* scandium trialuminide (Al$_3$Sc) (Pm$\bar{3}$m, no. 221), F$_{\mathrm{i}}$ center, a further low-energy defect structure, 2 Al adjacent to the F atom, which lies 1.48 Å from the closest ideal Al site: r²SCAN Bader charge of F -1.07 e, Bader volume of F 10.4 Å³
* Y-doped tetragonal (P42/nmc) ZrO$_2$ with Y on 6.25% of cation sites and compensating vacancies on 1.56% of O sites, epitaxial constraint: polar phase (001), biaxial strain -3%, orientation of lowest energy for this phase, 1 SQS, Zr$_{30}$Y$_2$O$_{63}$: HSE06 on r²SCAN+rVV10 geometries (remark: the same calculation in r2SCAN+rVV10 missed its lab check) energy relative to the polar Pca21 film -29.0 meV per formula unit
* AlCl3 adsorbed on bare α-Al2O3(0001), coverage 0.73 per nm², intact: RPA+rSE@PBEsol//r²SCAN+rVV10 (remark: not checked against measurements; counts from the monomer, though the vapour can be largely dimers) adsorption energy (negative if bound) -5.44 eV
* an isolated pair of neutral N and I atoms, lowest electronic state found, spin-unrestricted: scalar-relativistic LDA (remark: unlike r2SCAN's) net number of unpaired spins (0.4 Å apart) 0.00